{"compound": "V₂MoB₄", "space_group": "Immm, No. 71", "system": "(100) slab, film thickness 6.0 Å", "method": "r2SCAN+SOC", "remark": "doubtful: it includes the strain energy of another functional's geometry", "surface energy [J/m2]": 3.57}
{"compound": "GdRuO₄", "space_group": "P2₁/c, No. 14", "system": "(001) slab, film thickness 7.2 Å", "method": "PBEsol", "remark": "not the ground state; doubtful", "surface energy [J/m2]": 0.98}
{"compound": "Y₂RhPd", "space_group": "Fm3̄m, No. 225", "system": "(110) slab, film thickness 4.8 Å", "method": "mBEEF", "remark": "doubtful: it includes the strain energy of another functional's geometry", "surface energy [J/m2]": 1.01}
{"compound": "YScO₄", "space_group": "Cm, No. 8", "system": "(010) slab, film thickness 3.5 Å", "method": "HISS", "remark": "doubtful: it includes the strain energy of another functional's geometry", "surface energy [J/m2]": 1.23}
{"compound": "Y3FeAg", "space_group": "P21/m", "system": "(010) surface, 5.7 Å film", "method": "vdW-DF2", "remark": "doubtful: it includes the strain energy of another functional's geometry", "surface energy [J/m2]": 0.99}
{"compound": "ZrTiSi", "space_group": "I4/mmm, No. 139", "system": "(001) slab, film thickness 14.7 Å", "method": "r²SCAN", "surface energy [J/m2]": 1.82}
{"compound": "HfCoSi", "space_group": "Pnma", "system": "(010) surface, 9.5 Å film", "method": "PET-OMat-S (machine-learned potential)", "surface energy [J/m2]": 2.36}
{"compound": "InAl3P3Sb", "space_group": "R3m", "system": "(11-20) surface, 8.1 Å film", "method": "r²SCAN", "surface energy [J/m2]": 0.72}
{"compound": "YPd₂Ge₂", "space_group": "I4/mmm, No. 139", "system": "(100) slab, film thickness 6.3 Å", "method": "optB88-vdW", "remark": "doubtful: it includes the strain energy of another functional's geometry", "surface energy [J/m2]": 1.47}
{"compound": "Sc₂HfRu₃", "space_group": "P4/mmm, No. 123", "system": "(101) slab, film thickness 6.0 Å", "method": "r²SCAN", "surface energy [J/m2]": 2.46}
{"compound": "LaIrSn", "space_group": "P6̄2m, No. 189", "system": "(101̄0) slab, film thickness 6.4 Å", "method": "PBEsol", "surface energy [J/m2]": 1.22}
{"compound": "PtTe", "space_group": "P4₂/mmc, No. 131", "system": "(101) slab, film thickness 3.4 Å", "method": "mBEEF", "remark": "doubtful: it includes the strain energy of another functional's geometry", "surface energy [J/m2]": 0.73}
{"compound": "InTeS₂", "space_group": "R3̄m, No. 166", "system": "(112̄0) slab, film thickness 3.8 Å", "method": "r2SCAN+D3(BJ)-ATM", "surface energy [J/m2]": 0.31}
{"compound": "PuTe", "space_group": "Fm-3m", "system": "(110) surface, 4.3 Å film", "method": "PBEsol+SOC", "surface energy [J/m2]": 0.85}
{"compound": "Au8Sb", "space_group": "I4/mmm", "system": "(100) surface, 8.9 Å film", "method": "r2SCAN+SOC", "remark": "doubtful: it includes the strain energy of another functional's geometry", "surface energy [J/m2]": 0.85}
{"compound": "Zr₄PtSi", "space_group": "P4/mcc, No. 124", "system": "(101) slab, film thickness 8.3 Å", "method": "PET-MAD-S 1.6 (machine-learned potential)", "surface energy [J/m2]": 1.90}
{"compound": "V₄Co₅", "space_group": "I4/mmm, No. 139", "system": "(100) slab, film thickness 7.6 Å", "method": "r²SCAN", "surface energy [J/m2]": 3.35}
{"compound": "Pd₇SnP₂", "space_group": "Fmmm, No. 69", "system": "(110) slab, film thickness 5.9 Å", "method": "r2SCAN+D3(BJ)", "remark": "doubtful: it includes the strain energy of another functional's geometry", "surface energy [J/m2]": 1.58}
{"compound": "CsScS₂", "space_group": "P6₃/mmc, No. 194", "system": "(112̄0) slab, film thickness 7.7 Å", "method": "r²SCAN", "surface energy [J/m2]": 0.39}
{"compound": "CaSbO4", "space_group": "P-1", "system": "(100) surface, 15.4 Å film", "method": "HSE06", "surface energy [J/m2]": 1.23}
{"compound": "Ta₅Sn", "space_group": "Cmmm, No. 65", "system": "(010) slab, film thickness 6.8 Å", "method": "MS-B86bl", "remark": "doubtful: it includes the strain energy of another functional's geometry", "surface energy [J/m2]": 3.17}
{"compound": "Ca₂CdSb₂", "space_group": "Pnma, No. 62", "system": "(010) slab, film thickness 9.2 Å", "method": "HSE06", "surface energy [J/m2]": 0.76}
{"compound": "MoSiC2", "space_group": "R3m", "system": "(11-20) surface, 9.3 Å film", "method": "LDA", "remark": "doubtful: it includes the strain energy of another functional's geometry", "surface energy [J/m2]": 2.21}
{"compound": "ThCuPO", "space_group": "P4/nmm, No. 129", "system": "(100) slab, film thickness 7.7 Å", "method": "r²SCAN", "surface energy [J/m2]": 1.49}
{"compound": "LaVO4", "space_group": "P4/nbm", "system": "(100) surface, 8.6 Å film", "method": "PBEsol", "surface energy [J/m2]": 0.47}
{"compound": "YNi₂CuGa₄", "space_group": "R3̄m, No. 166", "system": "(101̄0) slab, film thickness 3.5 Å", "method": "N12", "remark": "doubtful: it includes the strain energy of another functional's geometry", "surface energy [J/m2]": 1.60}
{"compound": "Y₄PdAg₂Ga", "space_group": "R3̄m, No. 166", "system": "(101̄0) slab, film thickness 5.8 Å", "method": "HISS", "remark": "doubtful: it includes the strain energy of another functional's geometry", "surface energy [J/m2]": 1.19}
{"compound": "ordered In₀.₄Ga₀.₂Al₀.₄As", "space_group": "Imm2, No. 44", "system": "(010) slab, film thickness 8.3 Å", "method": "PBEsol", "surface energy [J/m2]": 0.66}
{"compound": "InAlBP3", "space_group": "Pmn21", "system": "(100) surface, 11.1 Å film", "method": "r2SCAN+SOC", "remark": "doubtful: it includes the strain energy of another functional's geometry", "surface energy [J/m2]": 0.63}
{"compound": "Al2S3", "space_group": "C2/m", "system": "(100) surface, 22.3 Å film", "method": "LDA", "surface energy [J/m2]": 0.42}
{"compound": "Rh₅Sn", "space_group": "C2/m, No. 12", "system": "(010) slab, film thickness 5.8 Å", "method": "vdW-DF-cx", "remark": "doubtful: it includes the strain energy of another functional's geometry", "surface energy [J/m2]": 2.46}
{"compound": "ordered Mg₀.₂Zn₀.₈Se", "space_group": "I4̄, No. 82", "system": "(100) slab, film thickness 4.5 Å", "method": "r²SCAN", "surface energy [J/m2]": 0.62}